Calculations on V_O near the Al₂O₃/Al₀.₂₅Ga₀.₇₅N(0001) interface (0.8 Å into amorphous Al₂O₃ from interface 1 (Ga face, (0001), of Al₀.₂₅Ga₀.₇₅N)) with TASK (remark: one site in one model; a metastable level in HSE06; a nearby site is lower; a lower state of another sort isn't counted; a lower structure may be missing; the same calculation in HSE06 missed its lab check) yield an ε(+2/+1) − E_VBM, Al₀.₂₅Ga₀.₇₅N of 1.93 eV.